Calculated properties

With r2SCAN+rVV10, we obtain for an N atom (bonded to 2 C and Zr; one of 2 alike) of intact adsorbed Zr(NEtMe)4 on clean (111) surface of iridium (surface coverage 0.63 nm⁻²) a nitrogen–carbon bond length of 1.46 Å, a nitrogen–zirconium bond length of 2.08 Å and a vertical offset Δz from the highest non-H atom of the pre-adsorption surface of 3.9 Å.